With EAM (force field), we obtain for the (101) surface of intermetallic AuCu₄ [I4/mmm, No. 139] (10.7 Å film) a surface energy of 1.48 J/m2. When Cu0.8Au0.2 (alloy) is measured, the mean surface energy is 1.16 J/m² (1123 K).
With PET-OMat-S (machine-learned potential), we obtain for the (100) surface of HfZr5N5 [C2/m] (14.5 Å film) a surface energy of 2.57 J/m2.
With HISS, we obtain for the (010) surface of intermetallic MgCoGa₂ [P2₁/c, No. 14] (7.1 Å film) (remark: doubtful: it includes the strain energy of another functional's geometry) a surface energy of 1.64 J/m2.
With r2SCAN+SOC, we obtain for the (010) surface of Ga₂BP₃ [Cm, No. 8] (5.4 Å film) (remark: doubtful: it includes the strain energy of another functional's geometry) a surface energy of 1.00 J/m2.
With DFT (LDA), we obtain for the (010) surface of CaAl2O4 [P21/m] (9.4 Å film) (remark: doubtful: it includes the strain energy of another functional's geometry) a surface energy of 1.24 J/m2.
With rev-vdW-DF2, we obtain for the (100) surface of Au₂GeSb [Pmmn, No. 59] (12.5 Å film) (remark: doubtful: it includes the strain energy of another functional's geometry) a surface energy of 0.78 J/m2.
With EAM (force field), we obtain for the (001) surface of intermetallic Fe₂Pt₂Ni₅ [C2/m, No. 12] (6.2 Å film) a surface energy of 2.21 J/m2.
Calculations on the (100) surface of intermetallic MnCoNi₂ [I4/mmm, No. 139] (5.2 Å film) with DFT (LDA) (remark: doubtful: it includes the strain energy of another functional's geometry) yield a surface energy of 3.36 J/m2.
With MACE-MPA-0 (machine-learned potential), we obtain for the (010) surface of intermetallic YPtAg [Cmcm, No. 63] (14.3 Å film) a surface energy of 1.29 J/m2.
With r2SCAN+SOC, we obtain for the (100) surface of In3AsS2 [Immm] (7.9 Å film) a surface energy of 0.40 J/m2.
With DFT (LDA), we obtain for the (112̄0) surface of titanium gallium carbide (Ti₆GaC) [R3̄, No. 148] (3.9 Å film) (remark: doubtful: it includes the strain energy of another functional's geometry) a surface energy of 2.23 J/m2.
Calculations on the (100) surface of Sr3Cr2O8 [C2] (12.9 Å film) with DFT (r2SCAN) yield a surface energy of 0.74 J/m2.
Calculations on the (010) surface of intermetallic Ru₂CuAl₃ [Cmmm, No. 65] (12.5 Å film) with BEEF-vdW yield a surface energy of 2.06 J/m2.
Calculations on the (100) surface of ZrNbNO₃ [P2₁, No. 4] (10.0 Å film) with HISS (remark: doubtful: it includes the strain energy of another functional's geometry) yield a surface energy of 1.41 J/m2.
With hybrid DFT (HSE06), we obtain for the (010) surface of titanium platinum silicide (TiPtSi₂) [Pmn2₁, No. 31] (5.6 Å film) (remark: doubtful: it includes the strain energy of another functional's geometry) a surface energy of 1.53 J/m2.
Calculations on the (110) surface of intermetallic V₄Cr₅ [I4/mmm, No. 139] (12.2 Å film) with DFT (LDA) (remark: doubtful: it includes the strain energy of another functional's geometry) yield a surface energy of 3.29 J/m2.